Simulation summary

BrSbTa, nanosheet | MACE-MPA-0 (machine-learned potential) | lowest optical phonon at the zone centre (negative if imaginary): 65.78 cm⁻¹
zinc-blende AlP in F-43m, -0.8% biaxial strain in the (001) plane | PBE | lowest optical phonon at the zone centre (negative if imaginary): 431.1 cm⁻¹